* HfCoAs [No. 62]: DFT-PBEsol shear modulus 104 GPa, Young's modulus 266 GPa
* TaSeS [No. 156]: r2SCAN+rVV10 shear modulus 32 GPa, Young's modulus 78 GPa
* CsCu3O2 [No. 164]: DFT-r2SCAN shear modulus 10 GPa, Young's modulus 26 GPa
* Y2MgNi2 [No. 127]: DFT-r2SCAN shear modulus 29 GPa, Young's modulus 76 GPa